Simulation summary

Formula & System & Functional & Remark & Result \\
\hline
amorphous SiO$_{2}$ film surface with an areal OH density of 4.1/nm² & RuO4 adsorbed on a full inhibitor layer of butyl(dimethylamino)dimethylsilane (bound by SiMe2(nBu)(NMe2) + H* → SiC6H15* + C2H7N; 2.1 per nm²), less one molecule per cell,, 1.45 nm² cell & transition-state theory on r2SCAN+rVV10 & not checked against measurements; one patch of a glass that a learned potential made; the slab has a lower form; with estimated vibrations & Arrhenius activation energy of molecular desorption at 250 °C 0.44 eV; log10 of the attempt frequency for molecular desorption in s⁻¹ at 250 °C 15.4; log10 of the molecular desorption rate constant in s⁻¹ at 150 °C 10.2; log10 of the molecular desorption rate constant in s⁻¹ at 250 °C 11.2; log10 of the molecular desorption rate constant in s⁻¹ at 350 °C 11.9 \\
NH$_{2}$/NH-terminated amorphous Si$_{3}$N$_{4}$ (4.3 NH$_{2}$/nm², 4.3 NH/nm²) & tetrakis(dimethylamido)titanium adsorbed on a full inhibitor layer of acetylacetone (enol) (bound by Hacac + NH2* → C5H7O2* + NH3; 3.4 per nm²), 1.16 nm² cell & transition-state theory on HSE06-D3(BJ)//r2SCAN+rVV10 & not checked against measurements; one patch of a glass that a learned potential made; the slab has a lower form; with estimated vibrations & Arrhenius activation energy of molecular desorption at 250 °C 0.64 eV; log10 of the molecular desorption rate constant in s⁻¹ at 150 °C 11.2; log10 of the molecular desorption rate constant in s⁻¹ at 250 °C 12.7 \\
bare Ru(0001) & bis(ethylcyclopentadienyl)ruthenium adsorbed on a full inhibitor layer of HCOOH (bound by HCOOH → CHO2* + ½ H2; 7.6 per nm²), less one molecule per cell,, 1.57 nm² cell & transition-state theory on optB88-vdW//r2SCAN+rVV10 & not checked against measurements; with estimated vibrations & Arrhenius activation energy of molecular desorption at 250 °C 0.89 eV; log10 of the molecular desorption rate constant in s⁻¹ at 150 °C 7.7; log10 of the molecular desorption rate constant in s⁻¹ at 250 °C 9.7; log10 of the molecular desorption rate constant in s⁻¹ at 350 °C 11.1 \\